At the DFT-PBEsol level, AlNbCN [P-6m2] shows a calculated band gap of 0.00 eV. At the DFT-r2SCAN level, Cd1 F6 Sr2 [Cmce] shows a calculated band gap of 5.20 eV. According to DFT-HSE06, Al1 C1 Mn1 Ni2 [P4/mmm] has a calculated band gap of 0.00 eV. At the SOGGA11 level, TlSeO2F [P21/m] shows a calculated band gap of 2.88 eV.